Sr2Sb2BiP (space group Imma) | r2SCAN | average distance from Bi to the nearest atom 2.858 Å